formula	space group	case	functional	remark	result
MgZn3O4	Cc	neutral Zn interstitial, 32-atom cell, from the pure elements	HSE06 hybrid DFT	doubtful: it includes the strain energy of another functional's geometry	defect formation enthalpy ΔH_f 4.44 eV
cubic Y₂CoZn(110) slab	Fm3̄m, no. 225	12.0 Å thick	r2SCAN meta-GGA	-	work function Φ 3.32 eV